DFT results

According to GGA-PBEsol, Ca3AsPO8 [R3m] has a formation energy of -2.65 eV per atom.
According to revTPSS, GeSi5 [P3m1] (remark: doubtful: it includes the strain energy of another functional's geometry) has a formation energy of 0.01 eV per atom.
At the GGA-PBEsol level, Lu2AlGaO6 [R3] shows a formation energy of -3.15 eV per atom.
At the GGA-PBEsol level, cubic barium tin oxide shows a formation energy of -2.34 eV per atom.
At the GGA-PBE level, trigonal VTiZrN3 [P3m1] (remark: doubtful: it includes the strain energy of another functional's geometry) shows a formation energy of -1.42 eV per atom.
At the GGA-PBEsol level, tetragonal Cu2BaAs2 [I4/mmm] shows a formation energy of -0.55 eV per atom.
According to GGA-PBE, cubic In4PN3 [P-43m] has a formation energy of 0.14 eV per atom.
At the GGA-PBEsol level, aluminum nitride (remark: doubtful: it includes the strain energy of another functional's geometry) shows a formation energy of -1.45 eV per atom. In experiments on it, the formation enthalpy is -318 kJ/mol (298.15 K).
At the r²SCAN level, monoclinic Al4CdZnSe8 [C2] shows a formation energy of -0.98 eV per atom.
According to rev-vdW-DF2, hexagonal WTaTe4 [P-6m2] has a formation energy of -0.17 eV per atom.
According to RPBE, Ti2MnCo [P4/mmm] (remark: doubtful: it includes the strain energy of another functional's geometry) has a formation energy of -0.34 eV per atom.
At the AM05 level, BiSb3I12 [R3] (remark: doubtful: it includes the strain energy of another functional's geometry) shows a formation energy of -0.69 eV per atom.
At the GGA-PBE level, monoclinic Zn2Ge2As3P [C2] shows a formation energy of -0.18 eV per atom.
According to LDA, orthorhombic NbCr2Ta3C6 [Pmm2] (remark: doubtful: it includes the strain energy of another functional's geometry) has a formation energy of -0.37 eV per atom.
According to r²SCAN, tetragonal ZnAgScPr [P4mm] (remark: doubtful: it includes the strain energy of another functional's geometry) has a formation energy of -0.34 eV per atom.
According to MACE-MPA-0 (machine-learned potential), monoclinic potassium tetrachloroferrate(III) [P2_1/c] has a formation energy of -1.37 eV per atom.
According to GGA-PBEsol, orthorhombic Ni2Co3La [Cmmm] has a formation energy of -0.08 eV per atom.
According to PET-MAD-S 1.6 (machine-learned potential), cubic CdAu3 [Pm-3m] has a formation energy of -0.14 eV per atom.
At the GGA-PBE level, monoclinic Al3Ga2ScN6 [C2/m] shows a formation energy of -0.88 eV per atom.
According to MACE-MPA-0 (machine-learned potential), CrMnB8 [C2/m] has a formation energy of -0.31 eV per atom.
According to GGA-PBE, orthorhombic lanthanum scandate [Pnma] has a formation energy of -3.54 eV per atom.
At the LAK level, hexagonal Nb2Ba4O9 [P6_3/m] (remark: doubtful: it includes the strain energy of another functional's geometry) shows a formation energy of -3.22 eV per atom.
According to GGA-PBEsol, TiSn3S4Te3Se [Cm] has a formation energy of -0.47 eV per atom.
According to GGA-PBE, monoclinic SiS2O6 [P2_1/c] has a formation energy of -1.53 eV per atom.